Simulation summary

formula; space group; functional; electron effective mass me* along the b direction [mₑ]; electron effective mass along a direction 2° from [001] [mₑ]; effective mass of conduction electrons along a direction inclined 2° to the reciprocal lattice vector a* [mₑ]
monoclinic Cr1 O3 Zn1; C2/c, monoclinic; r²SCAN+U; 4.7; 5.4; 15